Calculated properties

Calculations on Ge4S2SeTe (Cm) (under an applied pressure of 1 GPa) with DFT (LDA) yield a volume per atom of 20.9 Å^3/atom.

Calculations on PdAgN2 (P63/mmc) with DFT (r2SCAN) yield a density ρ of 8.002 g cm⁻³, an average nearest-neighbour interatomic distance of 2.051 Å, a lattice constant a of 3.058 Å, a cell length c of 12.42 Å and an average N-site bond length (4 nearest neighbors) of 2.055 Å.

With hybrid DFT (HSE06), we obtain for LaZnAs (P3m1) a near-Fermi-level density of states (DOS, window half-width ≈ 0.2 eV) of 0.055 states/eV per atom.

With PET-MAD-S 1.6 (machine-learned potential), we obtain for BaScCuS3 (Cmcm) an E_f of -1.94 eV atom⁻¹.